{"formula": "Cs3GaO3", "sg": "C2/m", "xc": "DFT-PBE", "average volume per atom [Å3/atom]": 24}